First-principles data

TaNb2Ge6 [C222], Sn_{Ta}, 1 in 4 by optPBE-vdW -> DOS near E_F (about ±0.4 eV) 0.392 states/eV per atom
Sc5Ge3 [P6_3/mcm], Ag_{Sc} (15-fold site), 1 in 20 by r²SCAN -> DOS near E_F (about ±0.4 eV) 0.582 states/eV per atom
Hf3Rh2Al3 [P-62m] by HISS -> DOS near E_F (about ±0.4 eV) 0.347 states/eV per atom
TiWP2 [P-3m1], neutral Vac_{Ti}, 36-atom cell by GGA-PBEsol -> DOS near E_F (about ±0.4 eV) 0.467 states/eV per atom
PuPt2 [Fd-3m] by PBEsol+SOC -> DOS near E_F (about ±0.4 eV) 1.917 states/eV per atom, largest atomic spin magnetic moment 4.704 Bohr magnetons, max. abs. orbital moment on a single atom 2.612 Bohr magnetons
ScTiNi4Al2 [P4/mmm], Cd_{Al} (14-fold site), 1 in 8 by r2SCAN+SOC -> DOS near E_F (about ±0.4 eV) 0.643 states/eV per atom
Ca5Ag [C2/m] by optPBE-vdW -> DOS near E_F (about ±0.4 eV) 1.141 states/eV per atom
ZrPd6Si4 [P-6m2], In_{Pd} (4-fold site), 1 in 18 by GGA-PBEsol -> DOS near E_F (about ±0.4 eV) 0.375 states/eV per atom
Ni6InSn [P-6m2], neutral C_{i}, 24-atom cell by r²SCAN -> DOS near E_F (about ±0.4 eV) 0.686 states/eV per atom
Cu2HgSnSeTe3 [Cm] by r²SCAN -> DOS near E_F (about ±0.4 eV) 0.125 states/eV per atom
YPdSn [P31m], Ni_{Pd} (next to 6 Sn and 3 Y), 1 in 9 by r2SCAN+rVV10 -> DOS near E_F (about ±0.4 eV) 0.366 states/eV per atom
Hf3Ti2W3C4 [P3m1] by SG4 -> DOS near E_F (about ±0.4 eV) 0.779 states/eV per atom
NbFeB4 [P6/mmm], Cr substituting for Fe, 1 in 4 by GGA-PBEsol -> DOS near E_F (about ±0.4 eV) 0.374 states/eV per atom, spin polarisation in the vicinity of the Fermi level -18.34 %, net magnetic moment of the simulation cell (spin only) 3.59 Bohr magnetons, largest atomic spin magnetic moment 1.530 Bohr magnetons
ordered Ta0.5Nb1.5C [Pmn2_1] by GGA-PBEsol -> DOS near E_F (about ±0.4 eV) 0.417 states/eV per atom
CaZn2AlSi [I-4m2] by AM05 -> DOS near E_F (about ±0.4 eV) 0.233 states/eV per atom
Ir2ZnAl [P4/mmm], neutral Al_{Zn}, 32-atom cell by r²SCAN -> DOS near E_F (about ±0.4 eV) 0.226 states/eV per atom